According to transition-state theory on rev-vdW-DF2//r2SCAN+rVV10 (no better than guessing on published processes), the initial uptake of SiH2Cl2 with no inhibitor on unpassivated Ge(100) with a p(2×2) asymmetric-dimer structure compared to a-Al$_2$O$_3$ with 7.2 OH sites per square nanometer (precursor at 10 Pa) (remark: this method missed its lab check on sticking probabilities; first steps on ideal surfaces, not a film's selectivity; one patch of a glass that a learned potential made; the limits are for a further step that takes 1 s or no time; the slab has a lower form; this approach missed its lab check on selectivity; uptake on Al2O3 may be too high) has a lower limit of the log10 uptake rate ratio (bare Ge/Al$_2$O$_3$) at 400 °C of -6.5, a lower limit of the log10 uptake rate ratio (bare Ge/Al$_2$O$_3$) at 500 °C of -7.2, a lower limit of the log10 uptake rate ratio (bare Ge/Al$_2$O$_3$) at 600 °C of -7.6, an upper bound on log10 of the ratio of the uptake rate on bare Ge to that on Al$_2$O$_3$ at 400 °C of -3.6, an upper bound on log10 of the ratio of the uptake rate on bare Ge to that on Al$_2$O$_3$ at 500 °C of -3.1 and an upper bound on log10 of the ratio of the uptake rate on bare Ge to that on Al$_2$O$_3$ at 600 °C of -2.7.